Formula & Case & Functional & Remark & log10 of k in 1/s for the activated step at a temperature of 100 °C & log10 of k in 1/s for the activated step at a temperature of 200 °C & log10 of k in 1/s for the activated step at a temperature of 300 °C & log10 of k in 1/s for the activated step at a temperature of 400 °C \\
\hline
α-cristobalite SiO2(101) with 4.9 single Si-OH groups per nm² & reaction O-H* + O-WF5* → (O)2WF4* + HF (later ligand exchange; following O-H* + WF6 → O-WF5* + HF; the grafted W is bonded to one O of the surface), 1.63 nm² cell & transition-state theory on ωB97M-V//r²SCAN+rVV10 & r2SCAN+rVV10 missed its lab check on barriers & -5.4 & -1.8 & 0.5 & 2.1 \\